crystal, space group, system, theory, remark, result
HfZrPd4In2(11-20) surface, P-6m2, 6.7 Å film, PBEsol, -, surface energy σ 1.6 J m-2
MgNb2Ir3(101) surface, P4/mmm, 11.3 Å film, mBEEF, doubtful: it includes the strain energy of another functional's geometry, surface energy σ 2.5 J m-2
Nb8Pd, I4/mmm, -, r²SCAN, -, unit-cell parameter a 9.733 Å; lattice constant c 3.357 Å
Sn2O3, R-3, -, r²SCANh, -, median optical transition energy 7.200 eV